DFT results

substitutional Si on the C site near the SiO2/4H-SiC(1-100) interface, 5.6 Å into the 4H-SiC from interface 1, at a site bonded to 4 Si / HISS (remark: one site in one model; shallow levels aren't counted) / stable charge with the Fermi level at the VBM of 4H-SiC 2 e / stable charge with the Fermi level at the CBM of 4H-SiC 0.00 e